| Compound | Space group | Method | Result |
|---|---|---|---|
| Ca2BiO2(AsO4) | #36 | r²SCAN | energy separation between the two highest valence bands 0.32 eV |
| TlZnInBr4 | #11 | r2SCAN+rVV10 shifted to the HSE06 gap | long-wavelength limit of the optical refractive index n∞ 2.13; ε_inf 4.55; real refractive index (589 nm) 2.23; Δn(λ → ∞) 0.107; Δn at 589 nm 0.128; constringence 15 |
| BaIr4Ga6 | #187 | r²SCAN | formation enthalpy -0.5 eV per atom |
| YPtIn2 | #63 | r²SCAN | Y-4d N(EF) per eV per Y atom 0.64; Pt-5d N(EF) per eV per Pt atom 0.14; In-5s N(EF) per eV per In atom 0.026; In-5p N(EF) per eV per In atom 0.25 |
| K3NbTe4 | #217 | r2SCAN+rVV10 | electron density-of-states effective mass 1.5 m_e; electron effective density of states (Nc) at 300 K 4.4e+19 cm^-3; ΔE to next CB 0.00 eV; hole mass 0.80 m_e; hole DOS mass mdh 1.7 m_e; effective density of states in the valence band at 300 K 5.4e+19 cm^-3 |
| Y5Pd4Ag | #123 | r²SCAN | real part ε1 of the complex permittivity for 633 nm light -5.4; Im(ε) at 633 nm 7.6 |
| inverse spinel cobalt gallate | #74 | r2SCAN+U | conduction-band effective mass along a 0.27 m_e; electron effective mass along c 0.28 m_e; electron effective mass me* along the b direction 0.30 m_e |
| Na6Mn2V4O15 | #13 | r2SCAN+U | net magnetization 0.4 Bohr magnetons per atom |
| Hf2ZrNiPd3As4 | #6 | r²SCAN | nearest-neighbour Ni–As distance 2.39 Å; nearest-neighbour Pd–As distance 2.45 Å; nearest-neighbour Hf–As distance 2.62 Å; nearest-neighbour Zr–As distance 2.77 Å |
| SrAgSb2 | #62 | r2SCAN+rVV10 | product of resistivity and electron mean free path along the least favourable axis 41.2 ×10⁻¹⁶ Ω m² |
| C18H18Cl2N2O2 | #2 | r2SCAN+rVV10 | rate of change of the band gap with pressure -270 meV/GPa; computed band gap volume deformation potential 3.34 eV; computed dE_g^dir/d ln V 1.94 eV; bulk modulus 12.4 GPa |
| Sm3AuO6 | #2 | r²SCAN | electron effective mass me* (6° off the b-axis) 0.89 m_e; me* at 7° from a 2.7 m_e; electron effective mass at 2° from the normal to the ab plane 34 m_e |